three-coordinated O vacancy next to the Sc dopant in HfO2 (Δμ(O) = −3 eV)
functional: our DFT code (r2SCAN, Freysoldt)
first-electron lattice relaxation energy E_rel: 1.06 eV
optical ionization energy of the first trapped electron: 2.55 eV
binding energy (BE): 0.863 eV

Si–VO–Sc complex (threefold O site) in ZrO2 at Δμ(O) = −3 eV
functional: VASP (PBEsol, Makov-Payne)
first-electron lattice relaxation energy E_rel: 0.993 eV
optical ionization energy of the first trapped electron: 1.27 eV
effective correlation energy U: -0.551 eV
binding energy (BE): 1.59 eV